Calculated properties

We ran r²SCAN+rVV10 with HSE06 band edges on a rhombohedral NaTmS₂(0001)/cubic CeO₂(111) heterostructure (remark: 4f levels left out) and found that its VBO (NaTmS₂ − CeO₂) is 2.28 eV and its CBO (NaTmS₂ − CeO₂) is 1.97 eV. We ran r²SCAN+rVV10 with HSE06 band edges on a hexagonal BeO(0001)A/rhombohedral LaAlO₃(0001) heterostructure and found that its VBO (BeO − LaAlO₃) is 0.461 eV and its CBO (BeO − LaAlO₃) is 4.81 eV. When Fm-3m LiF(100) on Pm-3m BaSnO3(100) is calculated with r²SCAN+rVV10 with HSE06 band edges, the VBO (LiF − BaSnO₃) is -2.68 eV and the CBO (LiF − BaSnO₃) is 6.58 eV. We ran r²SCAN+rVV10 with HSE06 band edges on a hexagonal MoSe₂(0001)/cubic BaSnO₃(100) heterostructure and found that its VBO (MoSe₂ − BaSnO₃) is 1.06 eV and its CBO (MoSe₂ − BaSnO₃) is -0.122 eV.